DFT results

ZrCoGe (P4/nmm, tetragonal) / PET-OMat-S (machine-learned potential) / bulk modulus K: 151 GPa
LaCu4Ga6 (P-6m2, hexagonal), substitutional Si impurity at the Ga site (12-fold site), site fraction 1/18 / PBEsol / mean density of states in a window of roughly ±0.4 eV centred on E_F: 0.323 states/eV per atom
titanite-type CaGe2O5 (C2/c, monoclinic) / HSE06 / a: 6.584 Å / length of lattice vector b: 8.779 Å / c lattice constant: 6.908 Å
Ti4CuZn (P4/mmm), (110) surface, 4.1 Å film / r2SCAN / mean density of states in a window of roughly ±0.2 eV centred on E_F: 1.436 states/eV per atom
Hf2Co2Pt2ZnAl (P-4m2), Cu substituting for Zn, 1 in 4 / PBEsol+DMFT / maximum dynamically screened moment of a d shell in the paramagnetic state: 0.875 μB / max. d-shell μ_inst: 1.549 μB
(110)-oriented Ni2AgCu5 surface (Pmm2, orthorhombic), 8.3 Å slab / PBEsol / workfunction: 4.97 eV
Pd3Ni5 (Cmmm, orthorhombic) / MACE-MPA-0 (machine-learned potential) / ΔH_f: 0.04 eV per atom
Ni3Au2In2 (R-3m), (0001) surface, 13.3 Å film / rMS-RPBEl (remark: doubtful: it includes the strain energy of another functional's geometry) / surface energy per unit area: 1.08 J/m2
MgSc2Hf (R-3m) / HSE06 / mean density of states in a window of roughly ±0.4 eV centred on E_F: 0.861 states/eV per atom
(110)-oriented Z-phase NbCrN surface, 6.4 Å slab / optB88-vdW (remark: doubtful: it includes the strain energy of another functional's geometry) / surface energy per unit area: 2.40 J/m2
Nb3VO8 (C2/m, monoclinic) / r2SCAN-L / mean density of states in a window of roughly ±0.4 eV centred on E_F: 0.339 states/eV per atom / spin polarisation of the electronic states near the Fermi level: 23.28 % / highest spin magnetic moment among all atomic sites: 2.256 μB
Li2MnF5 (C2/c, monoclinic), neutral Li vacancy defect, calculated in a cell of 32 atoms / PBEsol (remark: doubtful) / computed maximum bandgap in the neighbourhood of the Fermi energy: 0.683 eV
UCuSb2 (P4/nmm, tetragonal) / LDA / magnetization M: 0.56 μB per atom
La3Pd3Ge, (010) film, roughly 9 angstroms thick, using the ordered phase's crystallographic axes, outermost lanthanum atoms replaced by lutetium / PBEsol / mean density of states in a window of roughly ±0.2 eV centred on E_F: 0.712 states/eV per atom
Ta4CuGa (I422, tetragonal), substitutional Mn impurity at the Cu site, site fraction 1/4 / HSE06 / ΔE_sub: 1.69 eV
PH4I (P4/nmm, tetragonal), substitutional Sb impurity at the P site, site fraction 1/8 / HSE06+D3(BJ) / computed maximum bandgap in the neighbourhood of the Fermi energy: 4.734 eV / computed energy separation between the highest filled and lowest empty states: 4.734 eV